At the SCAN level, Sc3HfN4 (space group Pm-3m) (remark: doubtful: it includes the strain energy of another functional's geometry) shows a mixing energy relative to HfN and ScN in the Fm-3m structure of -67.67 meV per atom.